First-principles data

r²SCAN+rVV10 predicts that trimethoxy(phenyl)silane adsorbed on TiN(100) (clean surface) (lateral cell area: 1.16 nm²) (remark: crowded by its periodic images) has a shortest distance from the molecule's Si to the surface's N of 1.75 Å, a shortest distance from the molecule's O to the surface's Ti of 2.09 Å, an elongation of the molecule's most stretched Si-O bond on adsorption of 11 % and a net Bader charge of the adsorbed molecule of -0.14 e.